According to DD-PBE0, self-trapped holes (a peroxide at charge +2) in amorphous In-Ga-Zn oxide (In:Ga:Zn = 3:1:2) (on atoms within a few Å of an O site at the top of the valence band, originally bonded to Zn at 1.97 Å, Zn at 1.99 Å, In at 2.09 Å, Zn at 2.17 Å) (remark: a learned potential made the glass; not checked against measurements, and a related check on crystals missed; one site in one model) has a (0/2+) charge transition level below the CBM of 1.86 eV and a (0/2+) charge transition level above the VBM of 1.24 eV.
At the HISS level, vanadium (V, which isn't a vacancy) on Si's site in diamond cubic Si (Fd-3m) (net spin 1 μB at charge 0 and 2 μB at charge -1) (remark: the spin is unsure; such barriers missed their lab check, and real ones can be far lower) shows a ΔE_b for hole capture, q = -1 (classical, from potential energy curves along the configuration coordinate) of 0.52 eV and a Marcus barrier height for hole trapping at the defect with charge -1 of 0.47 eV.
According to r2SCAN, GaAs (F4̄3m, cubic) (in compression along [110], other stresses relaxed) has an interatomic distance of the most elongated Ga-As neighbor pair at 10% strain in compression of 2.441 Å, an interatomic distance of the most elongated Ga-As neighbor pair at 12% strain in compression of 2.437 Å and an interatomic distance of the most elongated Ga-As neighbor pair at 14% strain in compression of 2.434 Å.
At the r2SCAN-D4//ωB97X-D3(BJ) level, the gas-phase DI channel e⁻ + CrCl₃ → 2e⁻ + CrCl₂⁺ + Cl (remark: not checked against measurements) shows a thermochemical threshold at 0 K of 12.62 eV.